compound  space group  system  method  result
MgNb₂N₄  P4₁22  -  r2SCAN meta-GGA  formation energy -1.01 eV atom⁻¹
CaPd2SeO6  P21/c  -  r2SCAN meta-GGA  total magnetic moment per atom 0.00 μB per atom
Ba₉TiTa₈O₂₇  P4/mmm  -  r2SCAN meta-GGA  bulk modulus 186 GPa
Mn2Ir  I41/amd  (114) surface  r2SCAN meta-GGA  work function 4.48 eV
FeF4  P21/c  -  r2SCAN meta-GGA  formation energy -2.19 eV atom⁻¹
WPN₃  R3m  -  r2SCAN+rVV10  formation energy -0.18 eV atom⁻¹
MnNb₂MoN₂  P4mm  -  r2SCAN meta-GGA  maximum local moment m_max 2.00 Bohr magnetons; μ_0M_s 0.00 T; magnitude of the spin polarisation P at the Fermi energy 0.00 %; energetic preference for ferromagnetism over the lowest-lying alternative ordering -13.9 meV per magnetic atom
NiAuO₂(NO₃)  Cmme  -  r2SCAN+rVV10  formation energy -0.41 eV atom⁻¹